Simulation summary

MACE-MPA-0+D3(BJ) (machine-learned potential) gives a neutral hafnium-on-barium antisite defect (Hf_Ba) (site 2 of 2) in orthorhombic Ba3HfTi2O9 in No. 25 (pure-element reservoirs, 30-atom supercell) a formation energy of 1.6 eV.
PBEsol predicts that a neutral barium-on-strontium antisite defect (Ba_Sr) in tetragonal BaSr2Ti3O9 in No. 123 (pure-element reservoirs, 30-atom supercell) (remark: doubtful) has a formation energy of 0.3 eV.
PET-OMat-S (machine-learned potential) predicts that a neutral gallium vacancy (V_Ga) (site 3 of 4) in trigonal ordered GaAs0.25Sb0.75 in No. 156 (pure-element reservoirs, 32-atom supercell) has a formation energy of 1.8 eV.
PBEsol predicts that a neutral magnesium vacancy (V_Mg) in trigonal ordered Mg0.5Zn0.5Te in No. 156 (pure-element reservoirs, 36-atom supercell) has a formation energy of 3.4 eV.
PBEsol predicts that a neutral rhodium-on-yttrium antisite defect (Rh_Y) in cubic Laves phase YRh2 (24-atom supercell, Rh-rich conditions) has a formation energy of 0.6 eV.
optB88-vdW gives neutral interstitial fluorine (F_i) in alpha-CaF2 (24-atom supercell, Ca-rich conditions) a formation energy of 7.1 eV.
PBE+D3 predicts that a neutral oxygen interstitial (O_i) in wurtzite AlN in No. 186 (36-atom supercell, Al-rich conditions) (remark: doubtful: it includes the strain energy of another functional's geometry) has a formation energy of 1.3 eV.
MACE-MPA-0 (machine-learned potential) predicts that a neutral tin-on-silicon antisite defect (Sn_Si) (site 4 of 4) in rhombohedral ordered Sn0.2Si0.8C in No. 160 (pure-element reservoirs, 40-atom supercell) has a formation energy of 2.6 eV.
r2SCAN+D3(BJ)-ATM predicts that a neutral selenium vacancy (V_Se) in orthorhombic Mg2Cd2SeTe3 in No. 47 (pure-element reservoirs, 32-atom supercell) (remark: doubtful: it includes the strain energy of another functional's geometry) has a formation energy of 2.8 eV.
PBEsol gives a neutral Sn-on-Na antisite in NaSnSb in P63mc (24-atom cell, from the pure elements) a formation energy of 1.1 eV.
PBEsol predicts that a neutral cadmium vacancy (V_Cd) in tetragonal ordered Cd0.5Zn0.5Te in No. 115 (pure-element reservoirs, 32-atom supercell) (remark: doubtful) has a formation energy of 2.1 eV.
PBE predicts that a neutral Sc vacancy in In2ScAlO6 in P-6m2 (40-atom cell, from the pure elements) (remark: doubtful: it includes the strain energy of another functional's geometry) has a formation energy of 12.8 eV.